First-principles data

MnFeIn2 (P4/mmm) was studied in MS-PBEl, where its D(E) averaged from about 0.4 eV below to about 0.4 eV above E_F equals 0.394 states/eV per atom, its spin polarisation near the Fermi level equals -10.77 % and its highest spin moment of any atom equals 3.536 μ_B.